{"compound": "BiK", "space_group": "#51", "method": "r2SCAN meta-GGA", "optical transmission window width above the lowest-energy plasmon [eV]": 0.00, "spectral bandwidth of optical hyperbolicity [eV]": 1.40, "C* value in CIELAB colour space": 2, "lightness L*": 79, "colour coordinate a*": -1, "b* (yellowness/blueness)": 2}
{"compound": "2H-NbTe2", "method": "r2SCAN+rVV10", "ΔH_f [eV per atom]": -0.54}
{"compound": "AgCl6Nb", "space_group": "#146", "method": "r2SCAN+rVV10", "ΔH_f [eV per atom]": -1.34}
{"compound": "In3Li", "space_group": "#221", "method": "r2SCAN+rVV10, for the best-conducting or the mean polarisation", "energy of the first plasmon for the polarisation of highest conductivity or averaged over polarisations [eV]": 11.41}